Computed values

Calculations on a (010)-oriented surface of La<sub>7</sub>Bi<sub>3</sub>N<sub>2</sub> (lanthanum bismuth nitride) [Cmmm] (12.7 Å thick film) with DFT-PBEsol yield a vacuum work function of 2.69 eV.
With rev-vdW-DF2, we obtain for neutral Vac<sub>Hf</sub> (site 1 of 3) in Hf<sub>3</sub>S<sub>2</sub>Se<sub>2</sub>Te<sub>2</sub> [C2] (vs. pure elements, 27 atoms/cell) (remark: doubtful: the cell, or its vacuum, may be too small for this result) a ΔE<sub>f</sub> of 5.38 eV.
Calculations on intermetallic Mg<sub>2</sub>PdAu<sub>6</sub> [C2/m] with rev-vdW-DF2 (remark: doubtful: it includes the strain energy of another functional's geometry) yield a formation energy from the elements of -0.38 eV atom⁻¹.
Calculations on the (11-20) intermetallic BaPtZn surface [P6<sub>3</sub>/mmc] (6.6 Å thick film) with DFT-r2SCAN yield a vacuum work function of 2.88 eV.
With DFT (LDA), we obtain for the (010) GaAl<sub>3</sub>N<sub>2</sub>P<sub>2</sub> surface [Cm] (6.9 Å thick film) a VBM depth below vacuum of 5.35 eV.
With r2SCAN+SOC, we obtain for Pt<sub>Sb</sub> in gray antimony (Sb) (substitution level 1/32) a density of electronic states g(E) within roughly 0.4 eV on either side of the Fermi level of 0.303 states/eV per atom.
Calculations on a (100)-oriented surface of Mg<sub>2</sub>AgAlSe<sub>4</sub> (magnesium silver aluminum selenide) [I-42m] (8.9 Å thick film) with DFT-r2SCAN yield a theoretical lowest direct band-gap energy E<sub>dir</sub> of 1.794 eV.
Calculations on a neutral H interstitial in Ta3Nb5As3P5 [Cm] (32-atom cell, from the pure elements) with DFT-HSE06 (remark: doubtful: it includes the strain energy of another functional's geometry) yield a ΔE<sub>f</sub> of -0.09 eV.
Calculations on a sheet of Ta3TeI7 [P63mc] (2 layers) with r2SCAN+D3(BJ)+SOC yield a theoretical band gap of 0.19 eV.
With SevenNet-l3i5 (machine-learned potential), we obtain for Cl<sub>S</sub> in Y<sub>4</sub>PSe<sub>2</sub>S [P2/m] (substitution level 1/4) an energy of substitution of 1.40 eV.
With r2SCAN+D3(BJ)-ATM+SOC, we obtain for the (010) surface of Cu2HgGeSSe3 [Cm] (12.1 Å film) (remark: doubtful: it includes the strain energy of another functional's geometry) a surface formation energy of 0.61 J m⁻².
Calculations on the (110) surface of IrRh [Pmmn] (6.6 Å film) with DFT-HSE06 yield a density of electronic states g(E) within roughly 0.2 eV on either side of the Fermi level of 0.870 states/eV per atom.